{"formula": "BiIn2Te", "sg": "R-3m", "xc": "r²SCAN, intrinsic part, bands filled at 300 K", "spin Hall conductivity in r2SCAN with the spin along its own flow [ħ/e S/cm]": 70, "spin Hall conductivity in r2SCAN [ħ/e S/cm]": 314}